Q: What does mBEEF give for the (010) face of Sc5HfZn6 [Cmmm] (20.9 Å film)?
A: The DOS within ~0.2 eV of E_F is 0.979 states/eV per atom.

Task: estimate the PBEsol+D3(BJ) result for a (110) film of lithium chloride (about 12 Å thick, with Ag for the outermost Li).
Answer: ionization potential (IP) 5.81 eV

Q: What does PET-OMat-S (machine-learned potential) give for a neutral Sn monovacancy (4-fold site) in BaSn4Sb2 [R-3m] (28-atom cell, from the pure elements)?
A: The E_form is 0.30 eV.

Task: estimate the PET-MAD-S 1.6 (machine-learned potential) result for WPt2Cu [P4/mmm].
Answer: C44 134.5 GPa, isotropic Poisson ratio (VRH) 0.279, longitudinal wave speed c_L in a polycrystal 4.423 km s⁻¹, transverse acoustic velocity v_T in polycrystalline form 2.450 km s⁻¹ and Debye temperature from elastic constants 333.5 K